{"formula": "Sr2HgPBi", "sg": "P21/m", "case": "neutral Bi vacancy, 30-atom cell", "xc": "r2SCAN", "calculated highest occupied to lowest unoccupied eigenvalue gap [eV]": 0.000}
{"formula": "NaCaIrH6", "sg": "F-43m", "case": "neutral H_i center, relative to the pure elements, supercell of 72 atoms", "xc": "PBEsol", "defect formation energy [eV]": 1.87}
{"formula": "MoVSe2Te2", "sg": "P3m1", "case": "Cr substituting for V, 1 in 4", "xc": "PBEsol+DMFT", "largest long-lived d-shell local moment in the paramagnetic state [μ_B]": 2.028, "maximum instantaneous local moment of a d shell [μ_B]": 2.722}
{"formula": "PtSbSe", "sg": "Pmn21", "xc": "r²SCAN+SOC", "electronic density of states near the Fermi level (within about 0.2 eV) [states/eV per atom]": 0.500}
{"formula": "Hf2TaS4Se2", "sg": "P-3m1", "case": "P substituting for S (site 2 of 2), 1 in 16", "xc": "r²SCAN+D3(BJ)", "lattice parameter a [Å]": 3.581, "lattice parameter c [Å]": 17.80, "mean dopant–neighbour distance over the 3 closest atoms [Å]": 2.548, "atomic volume change ΔΩ/Ω0 [%]": -1.170}
{"formula": "Hf2TiS5Se", "sg": "Cm", "case": "sheet, 3-layer slab", "xc": "rVV10", "cleavage energy [J/m2]": 0.42}
{"formula": "HfPd4In3", "sg": "I4/mmm", "case": "(100) surface, thickness t = 11.6 Å", "xc": "r2SCAN", "surface formation energy [J/m2]": 1.11}
{"formula": "InGa4AlAs2N4", "sg": "P1", "xc": "PET-MAD-S 1.6 (machine-learned potential)", "mean atomic volume [Å³/atom]": 14.8}
{"formula": "Sc2Bi3SbTe9", "sg": "P1", "case": "neutral V_Te center (site 6 of 9), relative to the pure elements, supercell of 30 atoms", "xc": "HSE06+D3(BJ)", "remark": "doubtful: it includes the strain energy of another functional's geometry", "defect formation energy [eV]": 2.60}
{"formula": "B2 FeSi", "case": "Sn_Fe center, site fraction 1/16", "xc": "r2SCAN", "energy of substitution [eV]": 7.30}
{"formula": "Pt2NiZn", "sg": "P4/mmm", "xc": "r2SCAN", "lattice parameter a [Å]": 3.916, "lattice parameter c [Å]": 3.528}
{"formula": "MnSn4Te5", "sg": "I4", "case": "neutral V_Te center (next to 2 Mn and 4 Sn), 30-atom supercell", "xc": "r2SCAN", "remark": "not the ground state; doubtful: the moment doesn't fit the electron count, so bands are partly filled on this k-mesh", "net spin magnetic moment per cell [μ_B]": 13.67, "maximum atom-resolved spin moment [μ_B]": 4.373}
{"formula": "Pt5Se3S", "sg": "P1", "xc": "PET-MAD-S 1.6 (machine-learned potential)", "Hill shear modulus [GPa]": 52.32, "isotropic Young's modulus in the Voigt–Reuss–Hill (VRH) scheme [GPa]": 139.4, "maximum zone-centre phonon frequency ω_max of the modelled cell [cm⁻¹]": 329.7, "energy of mixing ΔE_mix (reference states: Pt5Se4 and Pt5S4, both in space group P21/c) [meV per atom]": 3.116, "polycrystalline Poisson's ratio ν (Hill average)": 0.332, "longitudinal wave speed cL in a polycrystal [km s⁻¹]": 4.082}
{"formula": "TiTa2Se4", "sg": "C2/m", "case": "(010) surface, 8.5 Å film", "xc": "r2SCAN", "E_vac − EF [eV]": 4.32}
{"formula": "Pb4AsI5", "sg": "C2/m", "xc": "PET-MAD-S 1.6+D3(BJ) (machine-learned potential)", "Hill shear modulus [GPa]": 10.86, "isotropic Young's modulus in the Voigt–Reuss–Hill (VRH) scheme [GPa]": 27.54, "polycrystalline Poisson's ratio ν (Hill average)": 0.268, "longitudinal wave speed cL in a polycrystal [km s⁻¹]": 2.276, "transverse wave speed cT in a polycrystalline solid [km s⁻¹]": 1.282, "θD^el [K]": 125.6}
{"formula": "LiLuNiGe", "sg": "F-43m", "xc": "PBEsol", "calculated minimum direct energy gap [eV]": 1.057}
{"formula": "Cu2SiSe3", "sg": "Cmc21", "case": "(100) surface, thickness t = 11.5 Å", "xc": "r²SCAN+D4", "ionisation energy [eV]": 4.96}
{"formula": "VIn2AlO6", "sg": "R3", "xc": "HSE06", "calculated widest DOS gap near the Fermi level EF [eV]": 2.438, "calculated highest occupied to lowest unoccupied eigenvalue gap [eV]": 2.438, "maximum atom-resolved spin moment [μ_B]": 1.652}
{"formula": "Pd2Ni6N", "case": "(111) film, ~8 Å thick, indexed on the ordered crystal's axes, outermost Ni replaced by Cu", "xc": "LDA", "remark": "doubtful", "E_vac − EF [eV]": 5.40}
{"formula": "Hf4ZnN2S", "sg": "P-6m2", "case": "O_N center, site fraction 1/8", "xc": "MACE-MPA-0 (machine-learned potential)", "energy of substitution [eV]": -1.09}
{"formula": "Ti4Al3", "sg": "Cmmm", "case": "neutral Ti vacancy (15-fold site), 28-atom cell", "xc": "LDA", "electronic density of states near the Fermi level (within about 0.4 eV) [states/eV per atom]": 0.832}
{"formula": "ScWF6", "sg": "Fm-3m", "case": "Nb_W center, site fraction 1/4", "xc": "r2SCAN", "remark": "doubtful: a missing or small moment may come from starting with too little spin, or none", "energy of substitution [eV]": -4.01}
{"formula": "InGaNAs", "sg": "R3m", "case": "(11-20) surface, 9.3 Å film", "xc": "HSE06", "calculated minimum direct energy gap [eV]": 0.444}
{"formula": "LaYIr2P2O2", "sg": "P4mm", "case": "S_P center (site 1 of 2), site fraction 1/8", "xc": "r2SCAN", "electronic density of states near the Fermi level (within about 0.4 eV) [states/eV per atom]": 0.201}
{"formula": "Ca3BSbO3", "sg": "P63/mmc", "case": "P_O center, site fraction 1/18", "xc": "DD-RSH-CAM", "calculated widest DOS gap near the Fermi level EF [eV]": 2.018, "net spin magnetic moment per cell [μ_B]": 1, "maximum atom-resolved spin moment [μ_B]": 0.230}
{"formula": "BaHfAs2", "sg": "R-3m", "case": "(11-20) surface, thickness t = 8.0 Å", "xc": "HSE06", "remark": "doubtful: it includes the strain energy of another functional's geometry", "surface formation energy [J/m2]": 0.73}
{"formula": "Sr2Cu3Ga4Ge", "sg": "P-4m2", "xc": "r2SCAN", "E_form [eV atom⁻¹]": -0.35}
{"formula": "PtNi5Al6", "sg": "Pmmm", "case": "neutral O_i center, relative to the pure elements, supercell of 24 atoms", "xc": "r2SCAN", "defect formation energy [eV]": -1.29}
{"formula": "Ti2SiN", "sg": "P63/mmc", "case": "neutral Ti vacancy, 32-atom cell, from the pure elements", "xc": "HSE06", "remark": "doubtful: it includes the strain energy of another functional's geometry", "defect formation energy [eV]": 3.07}
{"formula": "Ga5As4Sb", "sg": "Cm", "case": "Al_Ga center (site 2 of 5), site fraction 1/15", "xc": "PET-MAD-S 1.6+D3(BJ) (machine-learned potential)", "energy of substitution [eV]": -0.30}
{"formula": "Nb8RuAl3C4", "sg": "Imm2", "case": "neutral V_C center (site 2 of 2), relative to the pure elements, supercell of 32 atoms", "xc": "HSE06", "remark": "doubtful: it includes the strain energy of another functional's geometry", "defect formation energy [eV]": 2.95}
{"formula": "Al5AsTe3Se", "sg": "Imm2", "xc": "PET-OMAD-S (machine-learned potential)", "Hill shear modulus [GPa]": 25.04, "isotropic Young's modulus in the Voigt–Reuss–Hill (VRH) scheme [GPa]": 65.73, "maximum zone-centre phonon frequency ω_max of the modelled cell [cm⁻¹]": 265.1, "polycrystalline Poisson's ratio ν (Hill average)": 0.312, "longitudinal wave speed cL in a polycrystal [km s⁻¹]": 4.250, "transverse wave speed cT in a polycrystalline solid [km s⁻¹]": 2.220}